formula & space group & system & theory & remark & net spin moment of the cell [μB] & largest spin moment on one atom [μB] \\
\hline
tetragonal Ag$_2$TeI$_4$ & I4/m, #87 & As atom occupying a Te lattice site, 1 of 4 replaced & LDA (VWN) & - & 1 & 0.501 \\
CsAlSe2 & Ama2 & Pb substituting for Al, 1 in 8 & LDA & - & 1 & 0.316 \\
Cs₂ThBr₅I & I4mm & neutral interstitial H (Hᵢ), 36-atom cell & r2SCAN+D3(BJ)-ATM & - & 1 & 0.838 \\
monoclinic ZrO2 & P21/c & Ag substituting for Zr, 1 in 8 & r²SCAN & - & 1 & 0.303 \\
AlVO4 & F-43m & Ge substituting for Al, 25% Ge & EV93 & - & 1.001 & 0.249 \\
Sr2VPO7 & Cm & La substituting for Sr, 1 in 6 & GGA-PBEsol & - & 1 & 0.272 \\
tetragonal BaTiO3 & P4mm & W substituting for Ti, 1 in 8 & r²SCAN & doubtful: the moment doesn't fit the electron count, so bands are partly filled on this k-mesh & 0.889 & 0.181 \\
vacancy-ordered double perovskite rubidium hexachlorohafnate & Fm$\bar{3}$m, #225 & Ta atom occupying a Hf lattice site, 1 of 4 replaced & r²SCAN & - & 1 & 0.646 \\